First-principles data

ordered SrAuP₀.₅As₀.₅ (P6̄m2, No. 187) (+1.2% uniaxial strain along [11-20]) was studied in GAM, where its calculated energy band gap equals 0.0 eV.
Pd5Si (P-62m) was studied in PET-OMat-S (machine-learned potential) (remark: without LO-TO splitting), where its highest phonon wavenumber at q = 0 (without LO–TO splitting) equals 220 1/cm.
Within HSE06+D3, He (Fm3̄m, No. 225) (at 4 GPa) (remark: doubtful: two programs disagree under rVV10) is found to have an a-axis lattice constant of 3.232 Å, a mean nearest-neighbour (NN) spacing of 2.285 Å and a He-site bond length averaged over the 12 nearest neighbours of 2.285 Å.
Within r2SCAN, Cs2InCl5 (P4/mmm) is found to have a calculated energy band gap of 3.5 eV.
Within MACE-MPA-0 (machine-learned potential), SrCu₃O₄ (P4/mmm, No. 123) is found to have a volume of 14 Å³ per atom.
RuW3Ni2Cu2Al8 (Fmmm) was studied in LDA, where its calculated energy band gap equals 0.0 eV.
Within PBEsol, HfCu₄Cd (F4̄3m, No. 216) (remark: without LO-TO splitting) is found to have a highest phonon wavenumber at q = 0 (without LO–TO splitting) of 328 1/cm.
ordered Ga₀.₅In₀.₅P₀.₅As₀.₅ (I4̄m2, No. 119) was studied in optB88-vdW, where its volume equals 26 Å³ per atom.
ordered MgAs₀.₅P₃.₅ (P1, No. 1) (-2% uniaxial strain along [001]) was studied in PBEsol, where its strain energy equals 2.661 meV/atom and its uniaxial stress (+ tensile, − compressive) equals -2.119 GPa.
K₂Sn₂O₅ (C2/m, No. 12) was studied in HSE06, where its calculated direct band gap equals 2.941 eV.
BaPbUCoO6 (P4/nmm) was studied in SevenNet-0 (machine-learned potential), where its polycrystalline transverse sound velocity equals 2.304 km/s and its elastic Debye temperature θD equals 306.9 K.
FeMnPtPd₂Ni₃ (Pm, No. 6) (at 6 GPa) was studied in r2SCAN, where its average DOS within approximately ±0.2 eV of the Fermi level equals 0.715 states/eV per atom, its spin polarization P close to the Fermi level equals -58.93 % and its max. atomic spin moment ms equals 3.726 μB.